Simulation summary

Crystal & System & Method & Remark & Harmonic wavenumber [cm-1] & Anharmonic wavenumber (Morse estimate) [cm-1] & Harmonic wavenumber with D in place of H [cm-1] \\
\hline
α-cristobalite SiO2(101) with 4.9 single silanols per nm² & band of the O-H stretch of OH bonded to Hf and Si (one mode per cell) at the reacting site after the step Hf-O-H* + Ti(OMe)4 → Hf-O-Ti(OMe)3* + MeOH (earlier: HfCl4 binds at O-H and loses Cl as HCl, then H2O replaces the grafted group's Cl with OH, releasing HCl (three times)), 1.6 nm² cell & r2SCAN+rVV10 & such values missed their lab check in r2SCAN+rVV10; the product may have lower forms & 3706 & 3515 & 2698 \\